Computed values

Q: What does r2SCAN+U+rVV10 give for KMnSnCl5 (C2/c)?
A: The occupation n_3p per K atom is 6.0, the occupied K 3p band center relative to the valence band maximum is -12.87 eV, the occupation n_3d per Mn atom is 5.2, the occupied Mn 3d band center relative to the valence band maximum is -3.52 eV, the occupation n_5s per Sn atom is 1.9 and the occupied Sn 5s band center relative to the valence band maximum is -4.65 eV.

Task: estimate the r2SCAN result for bismuth scandate (BiScO3) (R3c).
Answer: occupation n_2p per O atom 5.0 and occupied O 2p band center relative to the valence band maximum -2.16 eV

Task: estimate the r2SCAN+rVV10 result for C10H22Cl2CuN2O8S2 (P-1).
Answer: occupation n_3p per Cl atom 1.4 and occupied Cl 3p band center relative to the valence band maximum -9.11 eV

Task: estimate the r2SCAN+U result for LaCrIrO6 (P-31c).
Answer: occupation n_5d per Ir atom 6.1, occupied Ir 5d band center relative to the valence band maximum -4.87 eV, occupation n_2p per O atom 4.8 and occupied O 2p band center relative to the valence band maximum -3.52 eV